Simulation summary

formula, symmetry, system, method, remark, result
TiN, Fm-3m, "He trapped at a vacancy of Ti, He next to 6 N", r2SCAN+rVV10 on rescaled r2SCAN geometries, not checked against measurements, "interstitial He–vacancy binding energy without zero-point correction (positive = attractive) 4.02 eV; trapping energy of interstitial helium at the vacancy (positive if trapping is favourable, including r2SCAN zero-point energy) 4.05 eV"
TiSi2, No. 70, "V_Si–He complex, He coordinated by 1 Ti", RPBE on rescaled r2SCAN geometries, not checked against measurements, "interstitial He–vacancy binding energy without zero-point correction (positive = attractive) 2.59 eV; trapping energy of interstitial helium at the vacancy (positive if trapping is favourable, including r2SCAN zero-point energy) 2.61 eV"
NiSi, No. 62, "V_Ni–He complex, He coordinated by 6 Si and 4 Ni", RPBE on rescaled r2SCAN geometries, not checked against measurements, "interstitial He–vacancy binding energy without zero-point correction (positive = attractive) 1.64 eV; trapping energy of interstitial helium at the vacancy (positive if trapping is favourable, including r2SCAN zero-point energy) 1.67 eV"
Ir, No. 225, "one helium atom captured by a single vacancy, He coordinated by 12 Ir", RPBE on rescaled r2SCAN geometries, not checked against measurements, "interstitial He–vacancy binding energy without zero-point correction (positive = attractive) 4.90 eV; trapping energy of interstitial helium at the vacancy (positive if trapping is favourable, including r2SCAN zero-point energy) 4.92 eV"
TaN, No. 187, "V_N–He complex, He coordinated by 2 N and 4 Ta", RPBE on rescaled r2SCAN geometries, not checked against measurements, "interstitial He–vacancy binding energy without zero-point correction (positive = attractive) 1.42 eV; trapping energy of interstitial helium at the vacancy (positive if trapping is favourable, including r2SCAN zero-point energy) 1.50 eV"
CuAl2, No. 140, "V_Al–He complex, He coordinated by 9 Al and 4 Cu", DFT (r2SCAN), not checked against measurements, interstitial He–vacancy binding energy without zero-point correction (positive = attractive) 1.38 eV; interstitial He–vacancy binding energy including zero-point energy (positive = attractive) 1.39 eV
RuAl, No. 221, "V_Ru–He complex, He coordinated by 8 Al and 6 Ru", r2SCAN+rVV10 on rescaled r2SCAN geometries, not checked against measurements, "interstitial He–vacancy binding energy without zero-point correction (positive = attractive) 3.14 eV; trapping energy of interstitial helium at the vacancy (positive if trapping is favourable, including r2SCAN zero-point energy) 3.16 eV"
Cu, No. 225, "one helium atom captured by a single vacancy, He coordinated by 12 Cu", PBEsol on rescaled r2SCAN geometries, not checked against measurements, "interstitial He–vacancy binding energy without zero-point correction (positive = attractive) 2.63 eV; trapping energy of interstitial helium at the vacancy (positive if trapping is favourable, including r2SCAN zero-point energy) 2.65 eV"
Al3Sc, No. 221, "V_Al–He complex, He coordinated by 8 Al and 4 Sc", r2SCAN+rVV10 on rescaled r2SCAN geometries, not checked against measurements, "interstitial He–vacancy binding energy without zero-point correction (positive = attractive) 1.71 eV; trapping energy of interstitial helium at the vacancy (positive if trapping is favourable, including r2SCAN zero-point energy) 1.75 eV"